DFT-r2SCAN gives Al₃Pt₄Y₂Si (space group P4̄m2, #115) an average volume per atom of 18 A^3/atom.
DFT-r2SCAN gives NbZr₂Ca₃N₆ (space group C2/m, #12) an average volume per atom of 13 A^3/atom.
DFT-r2SCAN predicts that Zr2MnAl3 (space group P63/mmc) has an average volume per atom of 18 A^3/atom.
DFT-r2SCAN predicts that InAuMgCa (space group Cmc2₁, #36) has an average volume per atom of 23 A^3/atom.
DFT-r2SCAN predicts that La2AuZn3Al4 (space group P-4m2) has an average volume per atom of 20 A^3/atom.
DFT-r2SCAN gives Rh₂MoV₃ (space group Cmmm, #65) an average volume per atom of 14 A^3/atom.
DFT-r2SCAN predicts that Y₅La₃S₈ (space group R3̄m, #166) has an average volume per atom of 23 A^3/atom.
DFT-r2SCAN gives BaPdIn (space group C2/m) an average volume per atom of 29 A^3/atom.
DFT-r2SCAN predicts that Ga₃Zn₄MgY₂ (space group P4̄m2, #115) has an average volume per atom of 18 A^3/atom.
DFT-r2SCAN gives RhSrCsO₃ (space group C2/m, #12) an average volume per atom of 18 A^3/atom.
DFT-r2SCAN gives InCuTm (space group P6̄2m, #189) an average volume per atom of 20 A^3/atom.
DFT-r2SCAN predicts that Ga₂RhSc₃ (space group P4/mmm, #123) has an average volume per atom of 18 A^3/atom.